Simulation summary

formula  symmetry  theory  remark  energy of mixing from RbH2CdOI3 and RbH2ZnOI3 in the Cc structure [meV/atom]
Rb2H4ZnCdO2I6  P1, #1  revPBE+D3(BJ)  doubtful: it includes the strain energy of another functional's geometry  -1.138